Calculated properties

DFT-r2SCAN gives Y3RhAu2In3 [P-62m] a plasma frequency of 3.74 eV, a rms Fermi velocity of 4.72 ×10⁵ m/s, a resistivity times mean free path of 17.5 ×10⁻¹⁶ Ω m², a lowest plasma frequency of 2.79 eV, a highest plasma frequency of 5.14 eV and a resistivity times mean free path along best axis of 8.84 ×10⁻¹⁶ Ω m².

DFT-r2SCAN gives YAgSi [P-62m] a plasma frequency of 1.31 eV, a rms Fermi velocity of 3.16 ×10⁵ m/s, a resistivity times mean free path of 99.5 ×10⁻¹⁶ Ω m², a lowest plasma frequency of 0.99 eV, a highest plasma frequency of 1.79 eV and a resistivity times mean free path along best axis of 61.5 ×10⁻¹⁶ Ω m².

DFT-r2SCAN gives Pd5AuSb [P4/mmm] a plasma frequency of 5.87 eV, a rms Fermi velocity of 7.21 ×10⁵ m/s, a resistivity times mean free path of 11.0 ×10⁻¹⁶ Ω m², a lowest plasma frequency of 5.60 eV, a highest plasma frequency of 6.38 eV and a resistivity times mean free path along best axis of 9.70 ×10⁻¹⁶ Ω m².

DFT-r2SCAN predicts that MgNi8 [I4/mmm] has a plasma frequency of 5.11 eV, a rms Fermi velocity of 3.24 ×10⁵ m/s, a resistivity times mean free path of 8.76 ×10⁻¹⁶ Ω m², a lowest plasma frequency of 5.00 eV, a highest plasma frequency of 5.16 eV and a resistivity times mean free path along best axis of 8.67 ×10⁻¹⁶ Ω m².

DFT-r2SCAN predicts that MgZr2Pt9 [P4/mmm] has a plasma frequency of 3.72 eV, a rms Fermi velocity of 4.00 ×10⁵ m/s, a resistivity times mean free path of 16.7 ×10⁻¹⁶ Ω m², a lowest plasma frequency of 3.49 eV, a highest plasma frequency of 3.82 eV and a resistivity times mean free path along best axis of 15.5 ×10⁻¹⁶ Ω m².

DFT-r2SCAN predicts that Th2Zn17-type Th2Co17 has a plasma frequency of 2.96 eV, a rms Fermi velocity of 2.04 ×10⁵ m/s, a resistivity times mean free path of 17.7 ×10⁻¹⁶ Ω m², a lowest plasma frequency of 2.96 eV, a highest plasma frequency of 2.98 eV and a resistivity times mean free path along best axis of 16.9 ×10⁻¹⁶ Ω m².

DFT-r2SCAN predicts that YMgCuZn [F-43m] has a plasma frequency of 5.08 eV, a rms Fermi velocity of 6.48 ×10⁵ m/s and a resistivity times mean free path of 13.1 ×10⁻¹⁶ Ω m².

DFT-r2SCAN gives Ta4Nb3Ru [P4/mmm] a plasma frequency of 6.26 eV, a rms Fermi velocity of 5.27 ×10⁵ m/s, a resistivity times mean free path of 7.18 ×10⁻¹⁶ Ω m², a lowest plasma frequency of 4.00 eV, a highest plasma frequency of 7.13 eV and a resistivity times mean free path along best axis of 5.54 ×10⁻¹⁶ Ω m².

DFT-r2SCAN gives W2Rh [I4/mmm] a plasma frequency of 5.94 eV, a rms Fermi velocity of 7.72 ×10⁵ m/s, a resistivity times mean free path of 11.1 ×10⁻¹⁶ Ω m², a lowest plasma frequency of 5.45 eV, a highest plasma frequency of 6.17 eV and a resistivity times mean free path along best axis of 10.2 ×10⁻¹⁶ Ω m².

r2SCAN+rVV10 gives Ce3TiSb5 [P63/mcm] a plasma frequency of 2.76 eV, a rms Fermi velocity of 3.61 ×10⁵ m/s, a resistivity times mean free path of 29.4 ×10⁻¹⁶ Ω m², a lowest plasma frequency of 1.73 eV, a highest plasma frequency of 4.11 eV and a resistivity times mean free path along best axis of 15.3 ×10⁻¹⁶ Ω m².

DFT-r2SCAN predicts that YPtAl3 [Pnma] has a plasma frequency of 3.54 eV, a rms Fermi velocity of 5.08 ×10⁵ m/s, a resistivity times mean free path of 20.9 ×10⁻¹⁶ Ω m², a lowest plasma frequency of 2.40 eV, a highest plasma frequency of 4.94 eV and a resistivity times mean free path along best axis of 10.9 ×10⁻¹⁶ Ω m².

DFT-r2SCAN gives Ca3Pd3Pt [Cmcm] a plasma frequency of 3.18 eV, a rms Fermi velocity of 4.54 ×10⁵ m/s, a resistivity times mean free path of 24.2 ×10⁻¹⁶ Ω m², a lowest plasma frequency of 2.54 eV, a highest plasma frequency of 3.96 eV and a resistivity times mean free path along best axis of 15.9 ×10⁻¹⁶ Ω m².